Relaxed structures from a DFT study of Al(C2H5) adsorbed on Al/Cu-terminated η2-CuAl(001) (axes b < c < a)

They can include metastable forms and reference structures, such as a clean host or a free molecule. Learned potentials proposed many of the starting structures, and made any amorphous part.

A slab (Al61C2Cu55H5), relaxed in rev-vdW-DF2 with the first 80 atoms held:
123
Lattice="11.861 0 0 -5.7262 10.3872 0 0 0 30" pbc="T T F"
Al 3.222 1.439 6
Cu 5.719 1.651 6.026
Al -0.295 3.516 6
Cu 2.202 3.728 6.026
Al 8.048 5.594 6
Cu -1.315 5.806 6.026
Al 4.531 7.671 6
Cu 7.028 7.883 6.026
Al 1.013 9.749 6
Cu 3.511 9.961 6.026
Al 8.217 1.863 6.053
Al 4.699 3.94 6.053
Al 1.182 6.018 6.053
Al -2.335 8.095 6.053
Al 6.008 10.173 6.053
Cu 1.074 1.818 7.314
Cu 9.417 3.895 7.314
Cu 5.9 5.973 7.314
Cu 2.382 8.05 7.314
Cu -1.135 10.128 7.314
Cu 10.333 1.429 7.399
Cu 6.815 3.507 7.399
Cu 3.298 5.584 7.399
Cu -0.219 7.662 7.399
Cu -3.737 9.739 7.399
Al 5.745 1.694 8.638
Al 2.228 3.772 8.638
Al -1.29 5.849 8.638
Al 7.054 7.926 8.638
Al 3.536 10.004 8.638
Al 2.954 0.985 8.86
Al -0.563 3.063 8.86
Al 7.78 5.14 8.86
Al 4.263 7.217 8.86
Al 0.745 9.295 8.86
Al 0.163 0.276 9.083
Al 8.507 2.353 9.083
Al 4.989 4.431 9.083
Al 1.472 6.508 9.083
Al -2.046 8.586 9.083
Cu 7.436 0.541 10.321
Cu 3.919 2.618 10.321
Cu 0.401 4.696 10.321
Cu -3.116 6.773 10.321
Cu 5.227 8.851 10.321
Cu 4.834 0.152 10.406
Cu 1.317 2.229 10.406
Cu -2.201 4.307 10.406
Cu 6.143 6.384 10.406
Cu 2.625 8.462 10.406
Al 9.552 0.107 11.668
Cu 0.189 0.319 11.694
Al 2.686 0.531 11.72
Al 6.035 2.185 11.668
Cu 8.532 2.397 11.694
Al -0.832 2.608 11.72
Al 2.517 4.262 11.668
Cu 5.015 4.474 11.694
Al 7.512 4.686 11.72
Al -1 6.34 11.668
Cu 1.497 6.551 11.694
Al 3.995 6.763 11.72
Al -4.518 8.417 11.668
Cu -2.02 8.629 11.694
Al 0.477 8.841 11.72
Cu 7.404 0.486 12.982
Cu 3.886 2.564 12.982
Cu 0.369 4.641 12.982
Cu -3.148 6.718 12.982
Cu 5.195 8.796 12.982
Cu 4.802 0.097 13.067
Cu 1.284 2.175 13.067
Cu -2.233 4.252 13.067
Cu 6.111 6.33 13.067
Cu 2.593 8.407 13.067
Al 0.214 0.362 14.305
Al 8.557 2.44 14.305
Al 5.04 4.517 14.305
Al 1.523 6.595 14.305
Al -1.995 8.672 14.305
Al -1.248 5.917 14.527
Al 7.094 7.995 14.535
Al 3.576 10.072 14.527
Al 5.785 1.714 14.575
Al 2.219 3.809 14.588
Al -0.576 3.115 14.735
Al 0.793 9.312 14.737
Al 2.982 1.024 14.772
Al 7.805 5.201 14.751
Al 4.303 7.268 14.751
Cu 4.146 3.005 15.994
Cu 6.71 3.403 16.024
Cu 3.259 5.439 16.022
Cu 10.253 1.283 16.067
Cu -0.309 7.521 16.067
Cu -3.816 9.606 16.091
Cu 7.698 0.983 16.183
Cu 0.666 5.138 16.19
Cu -2.873 7.21 16.178
Cu 5.493 9.275 16.179
Al 0.608 1.027 17.116
Al 8.903 3.058 17.116
Al 1.899 7.196 17.115
Al -1.607 9.333 17.12
Cu -0.478 3.223 17.232
Cu 0.844 9.448 17.233
Cu 3.067 1.178 17.308
Cu 7.836 5.269 17.256
Al -1.536 5.46 17.298
Cu 4.35 7.328 17.254
Al 6.772 7.448 17.272
Al 3.315 9.599 17.298
Al 5.586 1.373 17.447
Al 2.018 3.49 17.494
Al 5.282 4.925 17.572
Al 4.141 3.014 19.014
H 5.927 1.288 20.986
C 4.115 2.52 20.953
H 3.41 1.681 21.073
H 6.214 2.988 21.39
C 5.498 2.159 21.507
H 3.684 3.374 21.503
H 5.459 1.911 22.581

A slab (Al61C2Cu55H5), relaxed in rev-vdW-DF2 with the first 80 atoms held:
123
Lattice="11.861 0 0 -5.7262 10.3872 0 0 0 30" pbc="T T F"
Al 3.222 1.439 6
Cu 5.719 1.651 6.026
Al -0.295 3.516 6
Cu 2.202 3.728 6.026
Al 8.048 5.594 6
Cu -1.315 5.806 6.026
Al 4.531 7.671 6
Cu 7.028 7.883 6.026
Al 1.013 9.749 6
Cu 3.511 9.961 6.026
Al 8.217 1.863 6.053
Al 4.699 3.94 6.053
Al 1.182 6.018 6.053
Al -2.335 8.095 6.053
Al 6.008 10.173 6.053
Cu 1.074 1.818 7.314
Cu 9.417 3.895 7.314
Cu 5.9 5.973 7.314
Cu 2.382 8.05 7.314
Cu -1.135 10.128 7.314
Cu 10.333 1.429 7.399
Cu 6.815 3.507 7.399
Cu 3.298 5.584 7.399
Cu -0.219 7.662 7.399
Cu -3.737 9.739 7.399
Al 5.745 1.694 8.638
Al 2.228 3.772 8.638
Al -1.29 5.849 8.638
Al 7.054 7.926 8.638
Al 3.536 10.004 8.638
Al 2.954 0.985 8.86
Al -0.563 3.063 8.86
Al 7.78 5.14 8.86
Al 4.263 7.217 8.86
Al 0.745 9.295 8.86
Al 0.163 0.276 9.083
Al 8.507 2.353 9.083
Al 4.989 4.431 9.083
Al 1.472 6.508 9.083
Al -2.046 8.586 9.083
Cu 7.436 0.541 10.321
Cu 3.919 2.618 10.321
Cu 0.401 4.696 10.321
Cu -3.116 6.773 10.321
Cu 5.227 8.851 10.321
Cu 4.834 0.152 10.406
Cu 1.317 2.229 10.406
Cu -2.201 4.307 10.406
Cu 6.143 6.384 10.406
Cu 2.625 8.462 10.406
Al 9.552 0.107 11.668
Cu 0.189 0.319 11.694
Al 2.686 0.531 11.72
Al 6.035 2.185 11.668
Cu 8.532 2.397 11.694
Al -0.832 2.608 11.72
Al 2.517 4.262 11.668
Cu 5.015 4.474 11.694
Al 7.512 4.686 11.72
Al -1 6.34 11.668
Cu 1.497 6.551 11.694
Al 3.995 6.763 11.72
Al -4.518 8.417 11.668
Cu -2.02 8.629 11.694
Al 0.477 8.841 11.72
Cu 7.404 0.486 12.982
Cu 3.886 2.564 12.982
Cu 0.369 4.641 12.982
Cu -3.148 6.718 12.982
Cu 5.195 8.796 12.982
Cu 4.802 0.097 13.067
Cu 1.284 2.175 13.067
Cu -2.233 4.252 13.067
Cu 6.111 6.33 13.067
Cu 2.593 8.407 13.067
Al 0.214 0.362 14.305
Al 8.557 2.44 14.305
Al 5.04 4.517 14.305
Al 1.523 6.595 14.305
Al -1.995 8.672 14.305
Al 5.785 1.762 14.527
Al 7.096 7.994 14.527
Al 3.577 10.073 14.535
Al 2.267 3.791 14.575
Al -1.298 5.886 14.588
Al 3.002 1.003 14.737
Al 7.768 5.192 14.735
Al -0.535 3.101 14.771
Al 4.287 7.279 14.751
Al 0.785 9.346 14.751
Cu 0.628 5.082 15.992
Cu 3.192 5.48 16.023
Cu -0.258 7.517 16.022
Cu 10.254 1.296 16.09
Cu 6.736 3.36 16.067
Cu -3.827 9.599 16.067
Cu 7.702 0.965 16.179
Cu 4.18 3.061 16.183
Cu -2.852 7.216 16.189
Cu 5.47 9.287 16.178
Al 0.601 1.023 17.12
Al 8.951 3.104 17.117
Al 5.385 5.135 17.116
Al -1.619 9.273 17.115
Cu 3.052 1.138 17.234
Cu 7.866 5.3 17.232
Al 5.523 1.289 17.298
Cu -0.451 3.255 17.306
Cu 4.318 7.346 17.256
Al 6.807 7.537 17.298
Cu 0.832 9.405 17.255
Al 3.254 9.525 17.273
Al 2.069 3.451 17.448
Al -1.499 5.568 17.492
Al 1.763 7 17.575
Al 0.62 5.088 19.015
H 2.343 3.287 20.977
C 0.575 4.582 20.951
H -0.158 3.765 21.064
H 2.688 4.974 21.392
C 1.945 4.169 21.504
H 0.171 5.445 21.507
H 1.896 3.917 22.576

A slab (Al61C2Cu55H5), relaxed in rev-vdW-DF2 with the first 80 atoms held:
123
Lattice="11.861 0 0 -5.7262 10.3872 0 0 0 30" pbc="T T F"
Al 3.222 1.439 6
Cu 5.719 1.651 6.026
Al -0.295 3.516 6
Cu 2.202 3.728 6.026
Al 8.048 5.594 6
Cu -1.315 5.806 6.026
Al 4.531 7.671 6
Cu 7.028 7.883 6.026
Al 1.013 9.749 6
Cu 3.511 9.961 6.026
Al 8.217 1.863 6.053
Al 4.699 3.94 6.053
Al 1.182 6.018 6.053
Al -2.335 8.095 6.053
Al 6.008 10.173 6.053
Cu 1.074 1.818 7.314
Cu 9.417 3.895 7.314
Cu 5.9 5.973 7.314
Cu 2.382 8.05 7.314
Cu -1.135 10.128 7.314
Cu 10.333 1.429 7.399
Cu 6.815 3.507 7.399
Cu 3.298 5.584 7.399
Cu -0.219 7.662 7.399
Cu -3.737 9.739 7.399
Al 5.745 1.694 8.638
Al 2.228 3.772 8.638
Al -1.29 5.849 8.638
Al 7.054 7.926 8.638
Al 3.536 10.004 8.638
Al 2.954 0.985 8.86
Al -0.563 3.063 8.86
Al 7.78 5.14 8.86
Al 4.263 7.217 8.86
Al 0.745 9.295 8.86
Al 0.163 0.276 9.083
Al 8.507 2.353 9.083
Al 4.989 4.431 9.083
Al 1.472 6.508 9.083
Al -2.046 8.586 9.083
Cu 7.436 0.541 10.321
Cu 3.919 2.618 10.321
Cu 0.401 4.696 10.321
Cu -3.116 6.773 10.321
Cu 5.227 8.851 10.321
Cu 4.834 0.152 10.406
Cu 1.317 2.229 10.406
Cu -2.201 4.307 10.406
Cu 6.143 6.384 10.406
Cu 2.625 8.462 10.406
Al 9.552 0.107 11.668
Cu 0.189 0.319 11.694
Al 2.686 0.531 11.72
Al 6.035 2.185 11.668
Cu 8.532 2.397 11.694
Al -0.832 2.608 11.72
Al 2.517 4.262 11.668
Cu 5.015 4.474 11.694
Al 7.512 4.686 11.72
Al -1 6.34 11.668
Cu 1.497 6.551 11.694
Al 3.995 6.763 11.72
Al -4.518 8.417 11.668
Cu -2.02 8.629 11.694
Al 0.477 8.841 11.72
Cu 7.404 0.486 12.982
Cu 3.886 2.564 12.982
Cu 0.369 4.641 12.982
Cu -3.148 6.718 12.982
Cu 5.195 8.796 12.982
Cu 4.802 0.097 13.067
Cu 1.284 2.175 13.067
Cu -2.233 4.252 13.067
Cu 6.111 6.33 13.067
Cu 2.593 8.407 13.067
Al 0.214 0.362 14.305
Al 8.557 2.44 14.305
Al 5.04 4.517 14.305
Al 1.523 6.595 14.305
Al -1.995 8.672 14.305
Al -1.248 5.917 14.527
Al 7.095 7.995 14.535
Al 3.576 10.072 14.527
Al 5.785 1.715 14.574
Al 2.219 3.808 14.589
Al -0.576 3.115 14.735
Al 0.793 9.312 14.736
Al 2.983 1.024 14.773
Al 7.805 5.201 14.751
Al 4.303 7.268 14.75
Cu 4.146 3.006 15.995
Cu 6.71 3.403 16.023
Cu 3.258 5.44 16.021
Cu 10.253 1.283 16.067
Cu -0.309 7.521 16.067
Cu -3.816 9.606 16.091
Cu 7.698 0.983 16.183
Cu 0.666 5.138 16.189
Cu -2.873 7.21 16.178
Cu 5.493 9.275 16.178
Al 0.608 1.027 17.117
Al 8.903 3.058 17.116
Al 1.899 7.196 17.115
Al -1.608 9.332 17.121
Cu -0.478 3.223 17.232
Cu 0.844 9.447 17.233
Cu 3.067 1.177 17.309
Cu 7.837 5.27 17.256
Al -1.536 5.46 17.298
Cu 4.35 7.33 17.254
Al 6.772 7.449 17.272
Al 3.315 9.6 17.298
Al 5.585 1.37 17.444
Al 2.017 3.49 17.495
Al 5.284 4.93 17.567
Al 4.142 3.018 19.008
H 6.01 1.389 20.983
C 4.148 2.543 20.951
H 3.482 1.675 21.087
H 6.229 3.106 21.358
C 5.551 2.249 21.496
H 3.684 3.384 21.496
H 5.533 2.017 22.574

A slab (Al61C2Cu55H5), relaxed in rev-vdW-DF2 with the first 80 atoms held:
123
Lattice="11.861 0 0 -5.7262 10.3872 0 0 0 30" pbc="T T F"
Al 3.222 1.439 6
Cu 5.719 1.651 6.026
Al -0.295 3.516 6
Cu 2.202 3.728 6.026
Al 8.048 5.594 6
Cu -1.315 5.806 6.026
Al 4.531 7.671 6
Cu 7.028 7.883 6.026
Al 1.013 9.749 6
Cu 3.511 9.961 6.026
Al 8.217 1.863 6.053
Al 4.699 3.94 6.053
Al 1.182 6.018 6.053
Al -2.335 8.095 6.053
Al 6.008 10.173 6.053
Cu 1.074 1.818 7.314
Cu 9.417 3.895 7.314
Cu 5.9 5.973 7.314
Cu 2.382 8.05 7.314
Cu -1.135 10.128 7.314
Cu 10.333 1.429 7.399
Cu 6.815 3.507 7.399
Cu 3.298 5.584 7.399
Cu -0.219 7.662 7.399
Cu -3.737 9.739 7.399
Al 5.745 1.694 8.638
Al 2.228 3.772 8.638
Al -1.29 5.849 8.638
Al 7.054 7.926 8.638
Al 3.536 10.004 8.638
Al 2.954 0.985 8.86
Al -0.563 3.063 8.86
Al 7.78 5.14 8.86
Al 4.263 7.217 8.86
Al 0.745 9.295 8.86
Al 0.163 0.276 9.083
Al 8.507 2.353 9.083
Al 4.989 4.431 9.083
Al 1.472 6.508 9.083
Al -2.046 8.586 9.083
Cu 7.436 0.541 10.321
Cu 3.919 2.618 10.321
Cu 0.401 4.696 10.321
Cu -3.116 6.773 10.321
Cu 5.227 8.851 10.321
Cu 4.834 0.152 10.406
Cu 1.317 2.229 10.406
Cu -2.201 4.307 10.406
Cu 6.143 6.384 10.406
Cu 2.625 8.462 10.406
Al 9.552 0.107 11.668
Cu 0.189 0.319 11.694
Al 2.686 0.531 11.72
Al 6.035 2.185 11.668
Cu 8.532 2.397 11.694
Al -0.832 2.608 11.72
Al 2.517 4.262 11.668
Cu 5.015 4.474 11.694
Al 7.512 4.686 11.72
Al -1 6.34 11.668
Cu 1.497 6.551 11.694
Al 3.995 6.763 11.72
Al -4.518 8.417 11.668
Cu -2.02 8.629 11.694
Al 0.477 8.841 11.72
Cu 7.404 0.486 12.982
Cu 3.886 2.564 12.982
Cu 0.369 4.641 12.982
Cu -3.148 6.718 12.982
Cu 5.195 8.796 12.982
Cu 4.802 0.097 13.067
Cu 1.284 2.175 13.067
Cu -2.233 4.252 13.067
Cu 6.111 6.33 13.067
Cu 2.593 8.407 13.067
Al 0.214 0.362 14.305
Al 8.557 2.44 14.305
Al 5.04 4.517 14.305
Al 1.523 6.595 14.305
Al -1.995 8.672 14.305
Al 5.785 1.763 14.526
Al 7.095 7.994 14.527
Al 3.577 10.072 14.536
Al 2.266 3.787 14.581
Al -1.296 5.889 14.583
Al 3.004 1.001 14.737
Al 7.77 5.192 14.737
Al -0.539 3.102 14.768
Al 4.288 7.278 14.751
Al 0.786 9.346 14.751
Cu 0.629 5.082 15.991
Cu 3.19 5.481 16.025
Cu -0.258 7.517 16.024
Cu 10.254 1.296 16.09
Cu 6.736 3.361 16.067
Cu -3.827 9.599 16.067
Cu 7.701 0.965 16.178
Cu 4.179 3.062 16.185
Cu -2.852 7.216 16.188
Cu 5.47 9.287 16.179
Al 0.603 1.026 17.119
Al 8.95 3.101 17.118
Al 5.386 5.136 17.115
Al -1.619 9.274 17.114
Cu 3.052 1.139 17.234
Cu 7.868 5.3 17.233
Al 5.523 1.29 17.297
Cu -0.451 3.256 17.298
Cu 4.317 7.347 17.256
Al 6.806 7.537 17.297
Cu 0.833 9.406 17.255
Al 3.255 9.527 17.275
Al 2.074 3.454 17.468
Al -1.492 5.562 17.473
Al 1.761 7.001 17.582
Al 0.636 5.087 19.024
H 0.537 2.406 20.749
H -1.125 3.007 20.66
C 0.374 4.582 20.944
C -0.154 3.16 21.159
H 1.345 4.719 21.449
H -0.313 5.325 21.385
H -0.295 2.93 22.228

A slab (Al61C2Cu55H5), relaxed in rev-vdW-DF2 with the first 80 atoms held:
123
Lattice="11.861 0 0 -5.7262 10.3872 0 0 0 30" pbc="T T F"
Al 3.222 1.439 6
Cu 5.719 1.651 6.026
Al -0.295 3.516 6
Cu 2.202 3.728 6.026
Al 8.048 5.594 6
Cu -1.315 5.806 6.026
Al 4.531 7.671 6
Cu 7.028 7.883 6.026
Al 1.013 9.749 6
Cu 3.511 9.961 6.026
Al 8.217 1.863 6.053
Al 4.699 3.94 6.053
Al 1.182 6.018 6.053
Al -2.335 8.095 6.053
Al 6.008 10.173 6.053
Cu 1.074 1.818 7.314
Cu 9.417 3.895 7.314
Cu 5.9 5.973 7.314
Cu 2.382 8.05 7.314
Cu -1.135 10.128 7.314
Cu 10.333 1.429 7.399
Cu 6.815 3.507 7.399
Cu 3.298 5.584 7.399
Cu -0.219 7.662 7.399
Cu -3.737 9.739 7.399
Al 5.745 1.694 8.638
Al 2.228 3.772 8.638
Al -1.29 5.849 8.638
Al 7.054 7.926 8.638
Al 3.536 10.004 8.638
Al 2.954 0.985 8.86
Al -0.563 3.063 8.86
Al 7.78 5.14 8.86
Al 4.263 7.217 8.86
Al 0.745 9.295 8.86
Al 0.163 0.276 9.083
Al 8.507 2.353 9.083
Al 4.989 4.431 9.083
Al 1.472 6.508 9.083
Al -2.046 8.586 9.083
Cu 7.436 0.541 10.321
Cu 3.919 2.618 10.321
Cu 0.401 4.696 10.321
Cu -3.116 6.773 10.321
Cu 5.227 8.851 10.321
Cu 4.834 0.152 10.406
Cu 1.317 2.229 10.406
Cu -2.201 4.307 10.406
Cu 6.143 6.384 10.406
Cu 2.625 8.462 10.406
Al 9.552 0.107 11.668
Cu 0.189 0.319 11.694
Al 2.686 0.531 11.72
Al 6.035 2.185 11.668
Cu 8.532 2.397 11.694
Al -0.832 2.608 11.72
Al 2.517 4.262 11.668
Cu 5.015 4.474 11.694
Al 7.512 4.686 11.72
Al -1 6.34 11.668
Cu 1.497 6.551 11.694
Al 3.995 6.763 11.72
Al -4.518 8.417 11.668
Cu -2.02 8.629 11.694
Al 0.477 8.841 11.72
Cu 7.404 0.486 12.982
Cu 3.886 2.564 12.982
Cu 0.369 4.641 12.982
Cu -3.148 6.718 12.982
Cu 5.195 8.796 12.982
Cu 4.802 0.097 13.067
Cu 1.284 2.175 13.067
Cu -2.233 4.252 13.067
Cu 6.111 6.33 13.067
Cu 2.593 8.407 13.067
Al 0.214 0.362 14.305
Al 8.557 2.44 14.305
Al 5.04 4.517 14.305
Al 1.523 6.595 14.305
Al -1.995 8.672 14.305
Al -1.249 5.917 14.527
Al 7.094 7.995 14.535
Al 3.576 10.073 14.527
Al 5.782 1.706 14.587
Al 2.225 3.815 14.576
Al -0.572 3.113 14.737
Al 0.796 9.309 14.735
Al 2.975 1.028 14.772
Al 7.805 5.2 14.751
Al 4.304 7.269 14.751
Cu 4.148 3.004 15.994
Cu 6.708 3.402 16.022
Cu 3.258 5.441 16.023
Cu 10.254 1.283 16.067
Cu -0.309 7.521 16.067
Cu -3.815 9.606 16.091
Cu 7.696 0.986 16.189
Cu 0.663 5.138 16.184
Cu -2.873 7.21 16.178
Cu 5.492 9.274 16.178
Al 0.606 1.021 17.12
Al 8.903 3.059 17.115
Al 1.898 7.195 17.116
Al -1.603 9.337 17.117
Cu -0.476 3.222 17.233
Cu 0.845 9.447 17.232
Cu 3.068 1.177 17.308
Cu 7.835 5.27 17.255
Al -1.537 5.459 17.298
Cu 4.35 7.329 17.256
Al 6.771 7.449 17.272
Al 3.315 9.6 17.298
Al 5.599 1.373 17.489
Al 2.024 3.478 17.452
Al 5.281 4.926 17.572
Al 4.16 3.002 19.014
C 3.768 2.728 20.956
H 1.873 3.826 21.049
H 3.319 1.727 21.068
H 3.29 4.814 21.438
H 4.736 2.7 21.486
C 2.855 3.808 21.549
H 2.673 3.648 22.624
